Computed values

Crystal & Symmetry & Theory & Result \\
\hline
rhombohedral Nb$_3$Mn$_8$Ga & R3m & r2SCAN meta-GGA & log moment slope with log volume 2.09; hydrostatic bulk modulus 85.3 GPa \\
H6 K5 Rb1 & No. 12 & r2SCAN meta-GGA & electron density of states mass 1.2 m_e; effective density of conduction states at 300 K 3.1e+19 per cm³; distance to the next conduction band 0.66 eV; hole mass 1.8 m_e; hole density of states mass 7.3 m_e; effective density of valence states at 300 K 5e+20 per cm³ \\
monoclinic Ni(NH$_3$)$_2$C$_2$O$_4$ & C2/c & HSE06 hybrid DFT & theoretical least direct gap 4.45 eV \\
trigonal Tl$_3$As$_2$F$_9$ & P$\bar{3}$m1 & r²SCAN shifted to the HSE06 gap+SOC & refractive index at 589 nm (across c) 1.83; refractive index at 589 nm (along c) 1.79 \\